N12 predicts that AgPtAs in #216 (remark: without LO-TO splitting) has a highest optical phonon frequency at Γ of 169 cm⁻¹.
DFT (r2SCAN) gives In2Al3P5 in I-4m2 (at 2 GPa) (remark: without LO-TO splitting) a highest optical phonon frequency at Γ of 462 cm⁻¹.